Simulation summary

Within DD-RSH-CAM, ordered Lu2Te0.5S2.5 [Pm] is found to have a calculated band gap of 1.79 eV.
IrCoCu2Al4 [Cmm2] was studied in PET-OMat-S (machine-learned potential) (remark: without LO-TO splitting), where its highest optical phonon frequency at Γ equals 498 cm⁻¹.